- amorphous InGaO_x (In/Ga = 3/1), O atom (bonded to 3 In and 1 Ga at 1.87 to 2.33 Å), pristine structure from quench run 5: HSE06 on r2SCAN geometries (remark: such values missed their lab check; a learned potential made the glass) C_Q(¹⁷O) -2.64 MHz
- c-In₂O₃, Ga(In)–Va(In), In sites with 6 O ligands, mean bond length 2.19 Å, and 6 O ligands, mean bond length 2.19 Å, net spin moment 3 μB when the charge is +2 and 2 μB when it is +1: DD-r2SCAN + one-dimensional multiphonon theory with HSE06 coupling (remark: the same atoms are lower as another defect; from an extrapolated curve; other routes probably dominate; such values missed their lab check badly, and real capture can be far faster) electron capture cross-section σ_n at room temperature via direct multiphonon emission, defect charge q = +2 before capture 2.4e-18 cm²
- bare (0001) surface of α-Al₂O₃, band of the antisymmetric Al-O stretch of O bonded to three Al and Mo (mixed with the Al-F stretch of F bonded to Al and Mo; the lower in wavenumber of 2 such; one mode per cell) at the reacting site after the step MoF6 → MoF5* + F*, simulation cell of 1.4 nm²: DFT (PBEsol) (remark: not checked against measurements; the product may have lower forms; less sure, as it couples to atoms that were held) IR intensity per cell with the field normal to the surface 6.3 km/mol
- monoclinic ZrO₂, Ca(Zr)–Ta(Zr), -2 charge state, S = 1/2, symmetry close to C1: PBEsol on HSE06 geometries total spin population on the Ca atoms 0.00 electrons, total spin population on the O atoms 0.28 electrons, total spin population on the Ta atoms 0.46 electrons, total spin population on the Zr atoms 0.26 electrons